Computed values

We ran r2SCAN+rVV10//rev-vdW-DF2 on WBr5 adsorbed on the silicon-terminated (112) face of tetragonal WSi2 already covered with 5.6 iodine atoms per square nanometer (supercell area of 1.24 nm²) (remark: the same calculation in rev-vdW-DF2 missed its lab check on clean surfaces; the surface itself rearranges; the layer has a lower arrangement that the search missed; may include a further rebuilding of the surface) and found that its adsorbate binding energy (negative = attractive) is -0.64 eV. We ran r2SCAN+rVV10 on CH4 adsorbate on the clean (10-10) surface of ruthenium (molecular adsorbate, areal density 1.09 nm⁻²) (remark: this method missed its lab check) and found that its electronic adsorption energy ΔE_ads, exothermic negative is -0.36 eV. We ran rev-vdW-DF2//r2SCAN+rVV10 on OH/a-HfO2, clean amorphous surface (molecular adsorbate, areal density 0.84 nm⁻²) (remark: not checked against measurements; one small patch, and a learned potential made the glass) and found that its electronic adsorption energy ΔE_ads, exothermic negative is -2.16 eV. When C2H2 on the Al-precovered (15.8 atoms nm⁻²), Al/Rh-terminated RhAl(110) surface (supercell area of 1.01 nm²) is calculated with r2SCAN+rVV10//rev-vdW-DF2 (remark: the same calculation in rev-vdW-DF2 missed its lab check on clean surfaces; the surface itself rearranges), the adsorbate binding energy (negative = attractive) is -2.13 eV and the E_ads − E_ads(clean surface), positive if weaker is 0.54 eV. We ran RPBE-D3//r2SCAN+rVV10 on bare 4H-SiC(11-20) with adsorbed CO (molecular adsorbate, areal density 0.93 nm⁻²) (remark: the same calculation in r2SCAN+rVV10 missed its lab check) and found that its electronic adsorption energy ΔE_ads, exothermic negative is -0.92 eV. When CH3CH(CH3)OH on Me-amd-precovered Ir(111) (2.5 Me-amd/nm²) (1.61 nm² cell, Me-amd: N,N'-dimethylacetamidinate) is calculated with r2SCAN+rVV10//rev-vdW-DF2 (remark: the same calculation in rev-vdW-DF2 missed its lab check on clean surfaces), the adsorbate binding energy (negative = attractive) is -0.87 eV. We ran r2SCAN+rVV10 on dicobalt hexacarbonyl tert-butylacetylene adsorbed on hydroxylated hexagonal La2O3(0001), with 10.0 OH per nm² (coverage 0.83 per nm², intact) (remark: not checked against measurements; one of several forms of this termination; the surface is metastable, as it has a lower form; a bond of the surface opens) and found that its electronic adsorption energy ΔE_ads, exothermic negative is -1.80 eV. When C2H6 adsorbate on the clean (110) surface of tantalum (molecular adsorbate, areal density 0.81 nm⁻²) is calculated with vdW-DF2 (remark: the same calculation in r2SCAN+rVV10 missed its lab check), the electronic adsorption energy ΔE_ads, exothermic negative is -0.18 eV.